DFT results

With HSE06, we obtain for HfPd4Te5Se5 in P3m1 an electronic DOS in a window of about ±0.4 eV centered on the Fermi energy of 0.315 states/eV per atom. With vdW-DF-C09, we obtain for the neutral Ca self-interstitial (Ca_i) in Ca4RhAg3 in R-3m (32-site supercell) an electronic DOS in a window of about ±0.4 eV centered on the Fermi energy of 0.522 states/eV per atom. Calculations on Br substituting for Se (site 1 of 3) in TaW3S2Se6 in Pmm2 (1 in 12) with HSE06 yield an electronic DOS in a window of about ±0.4 eV centered on the Fermi energy of 0.169 states/eV per atom. Calculations on a neutral N vacancy in Zr4C2NO in R-3m (32-atom cell) with r²SCAN yield an electronic DOS in a window of about ±0.4 eV centered on the Fermi energy of 0.278 states/eV per atom. Calculations on a neutral La vacancy (V_La) in La3RhAg2In3 in P31m (27-site supercell) with r²SCAN yield an electronic DOS in a window of about ±0.4 eV centered on the Fermi energy of 0.777 states/eV per atom. Calculations on a Mg-on-Sc substitution (Mg_Sc) in Sc2C in P-3m1 (1 of 18 replaced) with HSE06 yield an electronic DOS in a window of about ±0.4 eV centered on the Fermi energy of 0.489 states/eV per atom. Calculations on a Sn-on-Ga substitution (Sn_Ga) in Ca2GaAl2 in C2/m (1 of 6 replaced) with PBEsol yield an electronic DOS in a window of about ±0.4 eV centered on the Fermi energy of 0.469 states/eV per atom. With r²SCAN+SOC, we obtain for Cu8SiGe in P4/m an electronic DOS in a window of about ±0.4 eV centered on the Fermi energy of 0.247 states/eV per atom and an excess enthalpy over a mechanical mixture of C2/m Cu4Ge and C2/m Cu4Si of 1.033 meV/atom. With revTPSS, we obtain for a neutral Os vacancy (V_Os) (6-fold site) in Sc4Os7Ge6 in Im-3m (34-site supercell) an electronic DOS in a window of about ±0.4 eV centered on the Fermi energy of 0.674 states/eV per atom. With PBEsol, we obtain for a neutral Hf vacancy (V_Hf) in HfCu4Zn in F-43m (24-site supercell) an electronic DOS in a window of about ±0.4 eV centered on the Fermi energy of 0.448 states/eV per atom. Calculations on ordered ScP0.5As0.5 in R-3m with r²SCAN+D3(BJ) yield an electronic DOS in a window of about ±0.4 eV centered on the Fermi energy of 0.117 states/eV per atom. Calculations on neutral antisite Te on the Co sublattice (Te_Co) (next to 2 Br and 4 Te) in ordered CoTeCl0.5Br0.5 in Pmm2 (24-site supercell) with BEEF-vdW (remark: doubtful) yield an electronic DOS in a window of about ±0.4 eV centered on the Fermi energy of 0.499 states/eV per atom and a total magnetic moment per cell of 0.014 μ_B. Calculations on CaCu2O3 in Pmmn with r²SCAN-L yield an electronic DOS in a window of about ±0.4 eV centered on the Fermi energy of 0.287 states/eV per atom. With HSE06, we obtain for neutral antisite Ga on the Zr sublattice (Ga_Zr) (site 1 of 2) in ordered Zr3Ga0.5Al0.5 in P-6m2 (48-site supercell) an electronic DOS in a window of about ±0.4 eV centered on the Fermi energy of 0.614 states/eV per atom. Calculations on Ta3MoSi2C6 in P3m1 with vdW-DF-cx yield an electronic DOS in a window of about ±0.4 eV centered on the Fermi energy of 0.390 states/eV per atom. Calculations on a Bi-on-Ge substitution (Bi_Ge) (site 2 of 6) in PbSi5Ge6 in P3m1 (1 of 18 replaced) with LDA yield an electronic DOS in a window of about ±0.4 eV centered on the Fermi energy of 0.260 states/eV per atom. With HSE06, we obtain for Y4GeBiSe2 in P2/m an electronic DOS in a window of about ±0.4 eV centered on the Fermi energy of 0.241 states/eV per atom. With mBEEF, we obtain for a Sb-on-S substitution (Sb_S) (site 4 of 5) in ordered SnS1.25Te0.75 in P3m1 (1 of 15 replaced) an electronic DOS in a window of about ±0.4 eV centered on the Fermi energy of 0.333 states/eV per atom. With PBEsol+D3(BJ), we obtain for AsP in P2_1/m an electronic DOS in a window of about ±0.4 eV centered on the Fermi energy of 0.182 states/eV per atom. Calculations on NbPd12Sn3 in P4/mmm with r²SCAN yield an electronic DOS in a window of about ±0.4 eV centered on the Fermi energy of 0.350 states/eV per atom. Calculations on Sc4PdGa3 in Pmm2 with HSE06 yield an electronic DOS in a window of about ±0.4 eV centered on the Fermi energy of 0.528 states/eV per atom. With LDA, we obtain for ordered Y2Sn0.5Si0.5S in I-4m2 an electronic DOS in a window of about ±0.4 eV centered on the Fermi energy of 0.291 states/eV per atom. Calculations on a neutral Au-on-In antisite (11-fold site) in BaAu4In6 in P-6m2 (33-atom cell) with SOGGA yield an electronic DOS in a window of about ±0.4 eV centered on the Fermi energy of 0.372 states/eV per atom. With r²SCAN, we obtain for a neutral V-on-Ti antisite (site 2 of 2) in ZrTi2VN4 in F222 (32-atom cell) an electronic DOS in a window of about ±0.4 eV centered on the Fermi energy of 0.418 states/eV per atom, a spin polarization P close to the Fermi level of 6.59 %, a total magnetic moment per cell of 1.892 μ_B and a largest local magnetic moment (spin contribution) of 1.905 μ_B. With PBEsol, we obtain for a P-on-N substitution (P_N) (site 1 of 2) in Zr7C3N4 in C2/m (1 of 12 replaced) an electronic DOS in a window of about ±0.4 eV centered on the Fermi energy of 0.264 states/eV per atom. With r²SCAN+D3(BJ)-ATM, we obtain for La6Ru2Zn in C2/m an electronic DOS in a window of about ±0.4 eV centered on the Fermi energy of 0.953 states/eV per atom. Calculations on a neutral Ag vacancy (V_Ag) in NiAgCu5 in I4mm (35-site supercell) with r²SCAN+SOC yield an electronic DOS in a window of about ±0.4 eV centered on the Fermi energy of 0.541 states/eV per atom. With HSEsol, we obtain for a neutral Mg-on-Al antisite in Mg4Pt5Al in P4/mmm (40-atom cell) an electronic DOS in a window of about ±0.4 eV centered on the Fermi energy of 0.199 states/eV per atom. Calculations on SrNi2Si2N in I4/mmm with SOGGA11 yield an electronic DOS in a window of about ±0.4 eV centered on the Fermi energy of 0.365 states/eV per atom. With PBEsol, we obtain for neutral C in an interstitial position (C_i) in Ba2MgCu3As4 in P-4m2 (30-site supercell) an electronic DOS in a window of about ±0.4 eV centered on the Fermi energy of 0.295 states/eV per atom. Calculations on Y3CoAl3Si2 in P31m with r²SCAN yield an electronic DOS in a window of about ±0.4 eV centered on the Fermi energy of 0.317 states/eV per atom. Calculations on a Pt-on-Au substitution (Pt_Au) (site 2 of 3) in Pd6Au5Zn in Immm (6.67% Pt-doped) with r²SCAN (remark: doubtful: it relaxed to a cell whose proportions differ from the given one's by over 8%) yield an electronic DOS in a window of about ±0.4 eV centered on the Fermi energy of 0.688 states/eV per atom.